Computed values

We ran RPBE + defect scattering theory on Si vacancy in W5Si3 (I4/mcm) (the 8h Si site) (remark: not checked against measurements; spin-orbit coupling would change it) and found that its direction-averaged residual resistivity per atomic percent in the dilute limit is 25.3 μΩ cm per at.%.

We ran DFT-LDA on zinc and silicon co-doped zinc blende AlN, 4.17 at.% Zn and 4.17 at.% Si on the cation sublattice (stress-free, one quasi-random Al44Zn2Si2N48 cell) (remark: not checked against measurements) and found that its energy above the wurtzite phase is 46.4 meV per formula unit.

We ran ωB97M-V/SMD//B3LYP-D4 with no outer waters on [RuO2F(OH)(H2O)](aq) (trigonal bipyramidal, triplet) and found that its intrinsic atomic orbital (IAO) charge of the Ru atom is 1.85 e, its intrinsic atomic orbital (IAO) partial charge of the F ligand is -0.62 e, its mean intrinsic atomic orbital (IAO) charge per oxo group is -0.53 e, its IAO charge on the water ligand is 0.22 e, its intrinsic atomic orbital (IAO) charge of the hydroxo ligand is -0.38 e and its q_IAO(most positive H) is 0.454 e.

When the silicon vacancy at a stacking fault on the (110) plane of tetragonal molybdenum disilicide (I4/mmm) (with a shift of 1/4[1-11]) is calculated with PBEsol on r2SCAN geometries (remark: not checked against measurements), the ΔE_seg (site adjacent to the fault plane, nearest position, negative = segregation favored) is -0.625 eV.

When one Sc atom on a freestanding ML h-BN membrane with a single B-site vacancy (V_B) is calculated with RPBE on r2SCAN+rVV10 geometries (remark: the same calculation in r2SCAN+rVV10 missed its lab check), the −ΔE_ads at the most stable site, relative to the free atom is 11.04 eV, the transition-state energy for penetration relative to the free atom is -8.96 eV, the ΔE at the most stable site, relative to an adatom on the defect-free sheet is -11.11 eV and the E_TS for penetration vs. adatom on the pristine sheet is -9.03 eV.

We ran ωB97M-V/SMD//B3LYP-D4 on the second transition state in the aqueous cleavage of the Si-O bond of Si(CH3)(OH)2-OSi(OH)3 (a cluster model of a low-k organosilicate) by F⁻ (3 further explicit waters, etchant at 1 mol/L, associative path; at this point: Si-O breaks) and found that its Si(central)–O(leaving) Wiberg index is 0.23, its IAO atomic charge at the Si centre is 1.84 e and its charge of the departing O atom in the intrinsic atomic orbital basis is -1.04 e.

We ran HSE06 on r2SCAN geometries on a Ga atom (neighbours O at 1.85, 1.89 and 1.98 Å; nearest metal Ga at 3.14 Å; 2.42 Å from the defect) with the most spin in its sphere at an O vacancy holding one H (charge 0; as H on metal; the missing O was bonded to 3 Ga; nearest metals Ga at 2.2 Å, Ga at 2.4 Å, Ga at 2.6 Å, Ga at 3.1 Å and Ga at 3.3 Å) in glassy Ga2O3 (remark: a learned potential made the glass; this form is never the stable one in HSE06) and found that its atomic s spin population ρ_s in the PAW sphere is 0.237 electrons, its p component of the local spin magnetization in the PAW sphere is 0.142 electrons and its net spin of d character in the atom's projector augmented-wave sphere is 0.001 electrons.

When monoclinic (P21/c) Hf0.5Zr0.5O2 with Ge on 6.25% of the cation sites (clamped to the polar phase's (111) plane at 0% biaxial strain, in its own lowest orientation, one quasi-random Hf15Zr15Ge2O64 cell) is calculated with DFT (r2SCAN) (remark: not checked against measurements; the monoclinic phase is strongly distorted), the relative energy (polar Pca2_1 film = 0) is 3.3 meV per formula unit.

When a P-for-O substitution (P_O) in cubic indium oxide (charge +1, P relaxed off the site) is calculated with DFT (r2SCAN), the 4th shortest P···In contact distance among In atoms adjacent to P or to its initial position is 3.29 Å and the stretching constant k(P–In) for the 4th nearest In among atoms neighboring P or its starting site is 0.5 eV/Å².

When SiH2SiH2* on Si-terminated TaSi2(10-12) is calculated with rev-vdW-DF2 (remark: this method missed its lab check; an adsorbate has partly split), the formation energy relative to SiH4(g) and H2(g) is -1.54 eV.

When V_O + 2H near the interface of a-Al2O3 on bixbyite In2O3(001) (4.7 Å into the bixbyite In2O3 from interface 1) is calculated with HISS (remark: one site in one model; the passivant doesn't stay bonded at the defect; not checked against measurements), the ΔE_r (exothermic if negative) for passivation with H2 molecules as the atom source or sink, at ε_F = midgap of In2O3 (bixbyite) is -2.23 eV.

When an O atom (bonded to 2 In, 1 Ga and 1 Zn; 3.72 Å from the defect) at an O vacancy (charge +2; the missing O was bonded to 1 In and 3 Zn; nearest metals Zn at 2.2 Å, In at 2.2 Å, Zn at 2.4 Å, Zn at 2.5 Å and Zn at 3.3 Å) in glassy InGaZnO4 is calculated with DFT (r2SCAN) (remark: such values missed their lab check; a learned potential made the glass), the electric quadrupole coupling constant C_Q of the O-17 nucleus is 3.08 MHz and the quadrupolar asymmetry is 0.55.

We ran DD-PBE0 on HSE06 geometries on the Cu–N complex (Cu_Zn–N_O) in zinc oxide (charge 0, spin 1, about C1 symmetry, nucleus: O with 3 Zn at 1.96 to 1.97 Å and 1 Cu at 2.02 Å, 2.02 Å from the atom with the most spin, mean of 2 alike) and found that its a_iso(¹⁷O) is -8.45 MHz, its anisotropic ¹⁷O hyperfine coupling constant b (A∥ = a + 2b) is -4.75 MHz, its ¹⁷O quadrupole coupling constant is -0.54 MHz and its site spin magnetisation (Voronoi-cell integration) is 0.054 electrons.

When the gas-phase ion-pair formation e⁻ + InCl2(OPh) → InCl2⁻ + OPh⁺ + e⁻ is calculated with PBE0-D3(BJ)//ωB97X-D3(BJ) (remark: not checked against measurements), the reaction threshold energy from thermochemistry at 0 K is 7.55 eV.

We ran r2SCAN+rVV10 on the reaction Zr* + 4 F* + 2 pyridine(g) → Zr vacancy + ZrF4(py)2(g) (py = pyridine) at a top Zr atom (originally bonded to already come out onto the surface, 6.4 Å from its site, and has 6 F) on F-covered monoclinic ZrO2(-111), 18.0 F atoms/nm² (in a rebuilt form of the surface, 1.33 nm² cell) (remark: not checked against measurements; the surface has many rebuilt forms, and lower ones may exist; the surface is metastable, as it has a lower form) and found that its energy of the overall reaction per atom removed is 0.38 eV.

When the gas-phase reaction Lu(NMe2)3 → LuH(NMe2)2 + MeN=CH2 is calculated with PBE0-D3(BJ) (remark: not checked against measurements; the saddle lies below the separated products), the Δ‡H at 298 K (one step) is 100.2 kJ/mol and the entropy of activation at 298 K and 1 bar (one step) is 0 J/(mol K).